Calculated properties

monoclinic AlFe$_{4}$Y$_{4}$ (#12); r²SCAN; mean Y Bader volume: 17.8 Å^3; mean Fe Bader volume: 24.8 Å^3; mean Al Bader volume: 18.2 Å^3